compound & space group & theory & ΔHf [eV/atom] \\
\hline
MgV3O(PO4)3 & P21 & r²SCAN+U & -2.59 \\
ordered Mg₀.₅Zn₀.₅Au₃ & P4/mmm, #123 & r2SCAN meta-GGA & -0.26 \\
Ni1 Pd1 Rh6 & C2/m, #12 & r2SCAN meta-GGA & 0.05 \\
Hg1 Na5 S3 & C2/c, #15 & r2SCAN meta-GGA & -1.04 \\
Ho(SO4)F & Pnma & r2SCAN meta-GGA & -2.77 \\
B8 Gd1 Y1 & Cmmm, #65 & r2SCAN meta-GGA & -0.65 \\
Cs3HgSn4 & Pmmn & r2SCAN meta-GGA & -0.33 \\
C14H24F4N4Ti & P-1 & r²SCAN+rVV10 & -0.48 \\
Ge3 P4 & P4̄3m, #215 & r2SCAN meta-GGA & 0.02 \\
Li1 Pa2 Te6 Tl3 & C2/m, #12 & r²SCAN+rVV10 & -0.82 \\
Pt1 Ta1 Ti2 & Ama2, #40 & r2SCAN meta-GGA & -0.65 \\
Cd2 O6 Sb1 Tm1 & R3, #146 & r2SCAN meta-GGA & -2.13 \\